DFT results

r2SCAN+rVV10 gives a freestanding (101)-oriented tetragonal ZrO2 (P42/nmc) thin film with a thickness of 6 cation layers (indexed on a 3.6 × 3.6 × 5.2 Å cell, bare, doped with 2 Gd for Zr and 1 O vacancy per 45 Å² cell, dopants in the outermost cation layer) (remark: not checked against measurements) a mean effective coordination number of Gd of 6.6, a mean bond length of Gd of 2.359 Å, a mean Bader charge of Gd of 2.14 e, a shortest distance from Gd to Gd of 3.54 Å, a shortest distance from Gd to O vacancy of 4.05 Å and a mean change in the bond vectors far from the dopants of 0.04 Å.
r2SCAN+rVV10 gives a freestanding (101)-oriented tetragonal Hf0.5Zr0.5O2 (P42/nmc) thin film with a thickness of 6 cation layers (indexed on a 3.6 × 3.6 × 5.2 Å cell, Hf and Zr in alternate planes, bare, doped with 2 Gd for Hf and 1 O vacancy per 45 Å² cell, dopants in the outermost cation layer) (remark: not checked against measurements; the doped film is only metastable) a mean effective coordination number of Gd of 6.6, a mean bond length of Gd of 2.355 Å, a mean Bader charge of Gd of 2.14 e, a shortest distance from Gd to Gd of 3.53 Å, a shortest distance from Gd to O vacancy of 4.06 Å and a mean change in the bond vectors far from the dopants of 0.02 Å.